We ran rev-vdW-DF2 on the CH<sub>3</sub>C(CH<sub>3</sub>)CHC(CH<sub>3</sub>)CH<sub>3</sub>/Ru(0001) adsorption system (remark: this method missed its lab check; some starts fell apart, so it may be short-lived) and found that its formation energy w.r.t. CH<sub>4</sub>(g) + H<sub>2</sub>(g) is 3.79 eV.
When substitutional F at the O site in amorphous Ga<sub>2</sub>O<sub>3</sub> (in place of an O atom that had three Ga neighbors at 1.83, 1.91 and 1.92 Å, Fermi level at the bottom of the conduction band, with 1/2 F<sub>2</sub> and 1/2 O<sub>2</sub> as references) is calculated with HSE06 (relaxed in HSE06) (remark: a learned potential made the glass; not checked against measurements; one site in one model), the formation energy in charge state +1 is 0.78 eV.
We ran optB88-vdW//rev-vdW-DF2 on Al(iPr-amd)Cl adsorbed on Al-terminated θ-CuAl2(001) (iPr-amd: N,N'-diisopropylacetamidinate) (remark: the same calculation in rev-vdW-DF2 missed its lab check) and found that its ΔE<sub>f</sub> (vs. Al(s), CH<sub>4</sub>(g), NH<sub>3</sub>(g), HCl(g), H<sub>2</sub>(g)) is 2.66 eV.
We ran HSE06 on interstitial oxygen in amorphous indium gallium oxide (In:Ga = 2:1) (at a site where it rests at charge 0 as a peroxide ion, with O bonded to In at 2.18 Å, In at 2.23 Å, In at 2.26 Å, and O bonded to In at 2.17 Å, In at 2.43 Å, In at 2.56 Å, Fermi level at the conduction band minimum, against ½O2) (remark: a learned potential made the glass; not checked against measurements, and a related check on crystals missed; one site in one model) and found that its formation energy in charge state 0 is 1.16 eV and its formation energy in charge state -2 is -0.38 eV.
We ran optB88-vdW//rev-vdW-DF2 on the AlHCl/Mo(110) adsorption system (remark: the same calculation in rev-vdW-DF2 missed its lab check; some starts fell apart, so it may be short-lived) and found that its formation energy referenced to solid aluminum and HCl gas is -2.95 eV.
When atomic Si adsorbed on Ni-terminated δ-Ni2Si(100) (axes b < a < c) is calculated with optB88-vdW//rev-vdW-DF2 (remark: the same calculation in rev-vdW-DF2 missed its lab check; the surface itself rearranges), the formation energy w.r.t. SiH<sub>4</sub>(g) + H<sub>2</sub>(g) is -0.53 eV.
When chain-C6 adsorbed on Rh(111) (chain-C6: a chain of bare carbon atoms) is calculated with optB88-vdW//rev-vdW-DF2 (remark: the same calculation in rev-vdW-DF2 missed its lab check), the formation energy w.r.t. CH<sub>4</sub>(g) + H<sub>2</sub>(g) is 10.23 eV.
We ran RPBE//rev-vdW-DF2 on Al/Sc-terminated Al<sub>3</sub>Sc(111) with adsorbed CCHCHCHCC (remark: the same calculation in rev-vdW-DF2 missed its lab check) and found that its formation energy w.r.t. CH<sub>4</sub>(g) + H<sub>2</sub>(g) is 9.48 eV.
We ran r2SCAN+rVV10//rev-vdW-DF2 on N/Ti-terminated TiN(100) with adsorbed CHCHCHCHCHC (remark: the same calculation in rev-vdW-DF2 missed its lab check) and found that its formation energy w.r.t. CH<sub>4</sub>(g) + H<sub>2</sub>(g) is 9.20 eV.
When one N atom replacing one O atom in amorphous In-Zn oxide (In:Zn atomic ratio 1:2) (at an O site originally bonded to Zn at 1.93 Å, Zn at 2.07 Å, Zn at 2.07 Å, Zn at 2.15 Å, Zn at 2.16 Å, Fermi level at the conduction band minimum, against ½N2 and ½O2) is calculated with HSE06 (remark: a learned potential made the glass; not checked against measurements, and a related check on crystals missed; one site in one model), the formation energy in charge state +1 is 5.00 eV and the formation energy in charge state -1 is 3.63 eV.
When CHCHCH adsorbed on the (111) face of NiSi terminated by both nickel and silicon and already bearing 13.0 silicon adatoms per square nanometer (supercell area of 1.16 nm²) is calculated with RPBE//rev-vdW-DF2 (remark: the same calculation in rev-vdW-DF2 missed its lab check on clean surfaces), the formation energy w.r.t. CH<sub>4</sub>(g) + H<sub>2</sub>(g) is 3.70 eV and the change in adsorption energy relative to the clean surface (positive = weaker binding) is 0.35 eV.
When a single N<sub>2</sub> molecule in an interstitial position in amorphous 2:1 Ga-Zn oxide (E<sub>F</sub> = E<sub>C</sub>, N<sub>2</sub> gas reference, site bordering a void, molecular N<sub>2</sub> for q = 0, one N without metal bonds, the other with N–Zn bond length 2.50 Å) is calculated with HISS (remark: a learned potential made the glass; not checked against measurements; without dispersion; one site in one model), the formation energy in charge state 0 is 1.02 eV.
We ran PBEsol on r2SCAN geometries on a neutral missing Mo atom in hexagonal MoC (#187) (remark: not checked against measurements) and found that its E<sub>f</sub> (bulk Mo reference) is 6.28 eV.
When a single O<sub>2</sub> molecule in an interstitial position in amorphous 2:1 In-Zn oxide (at a site beside a void where it rests at charge 0 as a triplet O2 molecule, with O bonded to Zn at 2.33 Å, and O bonded to Zn at 2.35 Å, Fermi level at the conduction band minimum, against O2 gas) is calculated with HSE06 (relaxed in HSE06) (remark: a learned potential made the glass; not checked against measurements, and a related check on crystals missed; without dispersion; one site in one model), the formation energy in charge state 0 is 1.26 eV.
When O interstitial in amorphous In-Ga-Zn-O (In:Ga:Zn = 3:1:1) (site that forms a peroxide in charge state 0, with one O bonded to Ga at 2.08 Å and In at 2.11 Å and the other to In at 2.18, 2.24 and 2.43 Å, E<sub>F</sub> at the CBM, relative to ½O<sub>2</sub>) is calculated with DD-PBE0 (remark: a learned potential made the glass; not checked against measurements, and a related check on crystals missed; a single hole may be bound too weakly; one site in one model; a lower form of another sort isn't counted), the formation energy in charge state -1 is 0.04 eV.
When F interstitial in amorphous In-Ga-Zn-O (In:Ga:Zn = 2:2:1) (site where it relaxes to a fluoride ion in the -1 charge state, d(F–In) = 2.16, 2.19, 2.62 Å, E<sub>F</sub> = E<sub>C</sub>, μ_F = ½E(F<sub>2</sub>)) is calculated with DD-PBE0 (remark: a learned potential made the glass; not checked against measurements; one site in one model), the formation energy in charge state -1 is -4.05 eV.